tetragonal ZrSiO4 [I4_1/amd, #141], interstitial H next to interstitial H, C2 geometry, q = 0
functional: HSE06 at r2SCAN's lattice
H–H bond length at the defect: 0.736 angstrom